Compound & Space group & Functional & Remark & top zone-centre optical mode [cm⁻¹] \\
\hline
Fe3CoNi2 & C2/m & MEAM (force field) & doubtful: it relaxed to a cell whose proportions differ from the given one's by over 8%; without LO-TO splitting & 275 \\